Crystal	Symmetry	Case	Method	Remark	Result	expt.
ordered Sc0.5In0.25Al0.25N	R3m	(0001) biaxial strain, ε = +1.5%	PET-MAD-S 1.6 (machine-learned potential)	-	volume 11.1 Å³/atom	-
NaFeO2 (sodium ferrite)	C2/m	(001) biaxial strain, ε = -1.5%	PET-OMat-S (machine-learned potential)	-	energy relative to the unstrained cell 4.858 meV/atom; mean in-plane stress, positive in tension -4.851 GPa	-
S1 Te1 W1	P-6m2	-	PBE+D3(BJ)	-	volume 20.5 Å³/atom	-
Ca1 Co2 O4	Fd-3m	-	PET-OMat-S (machine-learned potential)	-	volume 11.0 Å³/atom	-
Ag2 Mg1 S4 Si1	Pmn21	-	GGA-PBE	-	formation energy -0.66 eV/atom	-
cubic diamond (carbon)	-	under biaxial strain of +3% in the (001) plane, other dimensions fixed	GGA-PBE	-	mean electronic relative permittivity 5.858; long-wavelength refractive index (mean over directions) 2.420; birefringence (extraordinary less ordinary index) -0.069	unstrained C (diamond, Fd-3m): electronic permittivity = 5.66, refractive index = 2.42 (average index); unstrained C (graphite, P63/mmc): size of the birefringence = 0.5 (single crystal)
Al1 In2 N4 Y1	Pm	-	GGA-PBEsol	without LO-TO splitting	highest zone-center phonon 680 cm-1	-
Cr3 Pt1	P63/mmc	-	TPSS	doubtful: it includes the strain energy of another functional's geometry	energy relative to the Pm-3n structure 13.85 meV/atom	-
Hf2 N2 O1	P-3m1	-	TPSS	-	electron effective mass 0.52 m_e	-
Ga2AsSb	P3m1	-	SCAN	-	volume 25.6 Å³/atom	-
BeCl2 (beryllium dichloride)	P-3m1	uniaxially strained by +1.6% along [1-100], zero transverse strain	GW (G₀W₀@PBE)	-	calculated smallest direct gap 8.509 eV	-
NbOS	Cmmm	at 6 GPa	r²SCAN	-	density of states within about 0.2 eV of the Fermi level 0.459 states/eV per atom	-
AgInSTe	C2	C2 order	GGA-PBE	-	volume 29.7 Å³/atom	-
Ba2 O6 Sn1 Zr1	P4/mmm	under uniaxial strain of -1% in the [001] direction	GGA-PBEsol	-	energy relative to the unstrained cell 1.320 meV/atom; uniaxial stress, positive in tension -2.794 GPa	-
B2 N1 P1	R3m	under uniaxial strain of +0.8% in the [0001] direction	GGA-PBEsol	-	mean transverse strain -0.123 %	-
TaNbHfN3	Amm2	-	GGA-PBEsol	-	density of states within about 0.2 eV of the Fermi level 0.410 states/eV per atom	-
zinc-blende ScN	F-43m	-	HSE	-	calculated smallest direct gap 3.626 eV	ScN (rock-salt, Fm-3m): smallest direct gap = 2.1 eV
Al2 Ga1 N3	P3m1	-	PET-OMat-S (machine-learned potential)	without LO-TO splitting	highest zone-center phonon 759 cm-1	-
Al1 Ta1 W4 Zr2	P4/mmm	-	GGA-PBE	-	volume 17.6 Å³/atom	-
ordered In0.25Al0.75N	Cm	-	mBJ	doubtful	hole mass (harmonic mean over directions) 1.112 m_e	-
Sb1 Sc1 Se1 Te2	-	free-standing 2D crystal	WC	doubtful	electron affinity 4.90 eV	-
anatase HfO2	I41/amd	-3% biaxial strain in the (001) plane	GGA-PBE	-	lowest optical phonon at the zone centre (negative if imaginary) 99.96 cm⁻¹; mean electronic relative permittivity 4.060	unstrained HfO2 (phase not stated): electronic permittivity = 4 (from refractive index squared)
ordered Sr0.5Ca0.5ZrO3	Fm-3m	-	GGA-PBEsol	-	lowest optical phonon at the zone centre (negative if imaginary) -216.0 cm⁻¹	-
Cd1 Pb3 S2 Te2	P4/mmm	-	MACE-MPA-0 (machine-learned potential)	without LO-TO splitting	highest zone-center phonon 162 cm-1	-
Li1 Na1 Te1	P4/nmm	-	r²SCAN	without LO-TO splitting	highest zone-center phonon 360 cm-1	-
GeBiSbTe4	I-4m2	on the lattice of SnBiSbTe4	LDA	-	calculated band gap 0.00 eV	unstrained GeBiSbTe4 (trigonal, R-3m): band gap = 0.2 eV
eta-Fe5Si3	-	(0001) biaxial strain, ε = -1.2%	GGA-PBEsol	-	lattice constant a 6.538 Å; lattice constant c 4.655 Å; density 7.006 g/cm³; mean distance to the nearest neighbour 2.274 Å; shortest distance from Si to its first shell of neighbours 2.260 Å; longest distance from Si to its first shell of neighbours 2.691 Å	unstrained Fe5Si3 (D8_8, P63/mcm): a = 6.759, c = 4.72 Å; unstrained Fe5Si3 (hexagonal, P63/mcm): density = 6.55 g/cm³
ordered Ta0.125Nb0.875N	Fmm2	-	GGA-PBE	doubtful: it includes the strain energy of another functional's geometry	formation energy -1.16 eV/atom	-
Ge3Ga2Te6	R3m	+1% biaxial strain in the (0001) plane	LDA	-	density of states within about 0.4 eV of the Fermi level 0.327 states/eV per atom	-
Al1 Ge1 Mn3	Pm-3m	at a pressure of 10 GPa	r²SCAN	-	magnetic moment 2.09 μB/atom	-
Ge (germanium)	-	free-standing 2D crystal	PET-OMat-S (machine-learned potential)	without LO-TO splitting	highest zone-center phonon 281 cm-1	-
Li4NbO4	I4/m	+2% biaxial strain in the (001) plane	GGA-PBE	-	density of states within about 0.2 eV of the Fermi level 0.029 states/eV per atom	-